gas-phase ligand-exchange reaction HfF4 + SiH2I2 → HfF3I + SiH2FI | ωB97X-D3(BJ) | d(Hf–I) of the new bond in the first product 2.67 Å | Mayer bond order between the newly bonded Hf and I atoms in the first product 1.11 | first product's Hirshfeld charge on hafnium 0.89 e | new Si–F bond length in the second product 1.60 Å | MBO(Si–F) for the new bond in the second product 1.11 | Hirshfeld charge on Si in the second product 0.39 e